Computed values

Q: What does PET-OMat-S (machine-learned potential) give for Ta5 V3 (space group P4/mmm, tetragonal) (remark: without LO-TO splitting)?
A: The highest Γ-point phonon frequency is 215 1/cm.